Simulation summary

Calculations on O_i in alpha-Al2O3 (charge -1, spin 1/2, about C2 symmetry, nucleus: Al with 6 O at 1.84 to 2.06 Å, 1.84 Å from the atom with the most spin, mean of 2 alike) with PBEsol on HSE06 geometries (remark: this charge is never the stable one; the isotropic part lacks core polarization) yield an isotropic ²⁷Al HFCC of -12.3 MHz and a ²⁷Al dipolar hyperfine coupling b (A∥ = a_iso + 2b) of 0.75 MHz.